First-principles data

| compound | space group | system | functional | γ_surf [J/m^2] |
|---|---|---|---|---|
| PdPt2Ag12Au21 | Pmmm, orthorhombic | (100) surface plane | RPBE | 0.73 |